Simulation summary

ZnCdSn₆Te₈ (space group I4/mmm, No. 139) was studied in PET-MAD-S 1.6 (machine-learned potential) (remark: doubtful: the cell and its end members may not have kept one structure), where its E_mix (ref. CdSn₃Te₄ and ZnSn₃Te₄, both P4/mmm) equals -0.141 meV atom⁻¹.